With transition-state theory on HSE06-D3(BJ)//r2SCAN+rVV10, we obtain for the reaction SiH2Cl2(g) → SiH2Cl* + Cl* (dissociative adsorption) at neighbouring atoms of two dimers in one row (bare Si and bare Si) on otherwise H-passivated Si(001)-2×1 surface (2.36 nm² supercell) (remark: r2SCAN+rVV10 missed its lab check on barriers) a log10(k/s⁻¹) from the adsorbed state at 800 °C of 10.6 and a log10(k/s⁻¹) from the adsorbed state at 1000 °C of 10.8.